First-principles data

Ba2MnV2O8(OH) [P21/m] by r2SCAN+U → pressure coefficient of the band gap dE_g/dP 7.9 meV/GPa, computed dE_g/d ln V -0.61 eV, computed direct band gap deformation potential ∂Eg,dir/∂ln V -0.53 eV, relative change in magnetic moment per unit volumetric strain, (dM/M)/(dV/V) 0.10, bulk modulus B 78.1 GPa
YAg3Ni4O12 [Im-3] by HSE → size of the largest magnetic moment inside any nickel atomic sphere 1.17 Bohr magnetons
As16Te3 [R-3m] by r2SCAN+rVV10 → shortest As–As bond length 2.54 angstrom, shortest As–Te distance 2.77 angstrom
C12H13CdI2N5 [P-1] by r2SCAN+rVV10 → shortest C–H distance 1.08 angstrom, shortest N–N bond length 1.30 angstrom, shortest C–N distance 1.33 angstrom, shortest Cd–N distance 2.24 angstrom, shortest Cd–I distance 2.70 angstrom
C4H3N2O3PZn [P2_1/c] by r2SCAN+rVV10 → bulk modulus B 19.6 GPa
Li4PtHfO6 [C2] by r²SCAN → hole mass 7° off the c-axis 2.5 mₑ, mh at 7° to the (100) plane normal 3.4 mₑ, hole effective mass along [010] 4.8 mₑ
La3NiPt2ZnSn2 [Amm2] by r²SCAN → computed electronic band gap 0.00 eV
ScTi3Sn2C2 [P3m1] by r²SCAN → average Bader charge of Sc 1.55 e, average Bader charge of Ti 1.51 e, average Bader charge of Sn -0.91 e, average Bader charge of C -2.13 e
CsRb2Sb2Cl9 [P-3m1] by HSE → computed minimum direct band gap 2.93 eV, computed Eg^SOC 2.55 eV, computed direct band gap with SOC 2.74 eV
YRu2Ge3 [Cmcm] by r²SCAN → shortest Ru–Ge distance 2.42 angstrom, shortest Y–Ge distance 2.97 angstrom
IrZnGa2 [Cmcm] by r²SCAN → unscreened Drude plasma frequency ħω_p 4.84 eV, lowest bare plasma energy over all polarisations 3.09 eV, lowest plasmon energy 16.62 eV, solar energy absorption of an opaque layer 47 %, visible light transmission (VLT) through a 10 nm film 28 %, width of the hyperbolic frequency range 0.00 eV
ScMn3Rh4 [Im-3m] by r²SCAN → absorption cross section per unit volume of a small sphere in water from 400 to 700 nm 16 μm²/μm³, absorption cross section per unit volume of a small sphere in water from 700 to 1350 nm 5.6 μm²/μm³
Li2FeF6 [P4_2/mnm] by r2SCAN+U shifted to the HSE06 gap → n⊥c (λ = 589 nm) 1.67, c-axis refractive index at 589 nm 1.84
Cs2ThPu3O12 [C2/m] by r2SCAN shifted to the HSE06 gap → refractive index in the long-wavelength limit 2.11, electronic dielectric constant 4.46, index of refraction n for 589 nm light 2.28, optical anisotropy Δn in the long-wavelength limit 0.142, 589 nm birefringence 0.290, lowest photon energy with direct absorption coefficient α_dir ≥ 1 μm⁻¹ 2.37 eV
Mg2ZnAl3 [R-3m] by r²SCAN → wavelength of the reflectance dip 650 nm, reflectivity at the dip 79 %
BaZnIn3 [I4mm] by r²SCAN → absorptive part of the interband relative permittivity at 0.5 eV 43, absorptive part of the interband relative permittivity at 0.75 eV 20, absorptive part of the interband relative permittivity at 1 eV 16, absorptive part of the interband relative permittivity at 1.25 eV 19, absorptive part of the interband relative permittivity at 1.5 eV 30, absorptive part of the interband relative permittivity at 2 eV 21
CoFeP4O12 [C2/c] by r2SCAN+U → magnetic moment 0.00 Bohr magnetons per atom
C5H3CuN5O2 [C2/c] by r2SCAN+rVV10 → CBM effective mass 45.00 mₑ
CaLaPd6 [P-6m2] by r²SCAN (remark: metallic, and in good metals electrons carry most of the heat) → ratio of bulk to shear moduli (K/G) 3.30, longitudinal wave velocity 3.99 km s⁻¹, shear sound velocity 1.85 km s⁻¹, mean sound velocity vm 2.09 km s⁻¹, Debye characteristic temperature 237 K, amorphous limit of the lattice thermal conductivity 0.62 W/(m·K)
Mg5In4Al [P4/mmm] by r²SCAN → shortest Mg–Al distance 2.93 angstrom, shortest Mg–In distance 3.06 angstrom
NiTiTe2 [Cmce] by r2SCAN+rVV10 → n(Ni 3d) per atom summed over filled states 8.9, mean energy of the filled nickel 3d states measured from the Fermi level -2.10 eV, n(Ti 3d) per atom summed over filled states 2.9, mean energy of the filled titanium 3d states measured from the Fermi level -2.16 eV, n(Te 5s) per atom summed over filled states 1.8, mean energy of the filled tellurium 5s states measured from the Fermi level -11.67 eV
TiNi3Zn2 [P-3m1] by r²SCAN → B0 173 GPa
Sc2Co2Al [Immm] by r²SCAN → B0 113 GPa
SrNi2Ge2 [I4/mmm] by r²SCAN → average Bader volume of Sr 17.8 Å3, average Bader volume of Ni 15.0 Å3, average Bader volume of Ge 20.7 Å3